| Crystal | Space group | Theory | Remark | Formation enthalpy [eV atom⁻¹] |
|---|---|---|---|---|
| Nb3Ge2 | P4/mbm | r2SCAN meta-GGA | - | -0.50 |
| ZnCdHg8S4Se6 | C222 | SevenNet-l3i5+D3(BJ) (machine-learned potential) | - | -0.30 |
| Cd2HgZn2S5 | Cm | DFT (PBEsol) | - | -0.59 |
| Mg8Si3GeO16 | Pm | OFR2 | doubtful: it includes the strain energy of another functional's geometry | -2.74 |
| LuAlH4F2 | I4/mmm | r2SCAN meta-GGA | - | -1.48 |
| BeZn3SeTe3 | Cm | DFT (PBEsol) | - | -0.43 |
| TaV3Pt8Ni4 | I222 | DFT (PBEsol) | - | -0.47 |
| Ti3Rh | Cmcm | r2SCAN meta-GGA | - | -0.47 |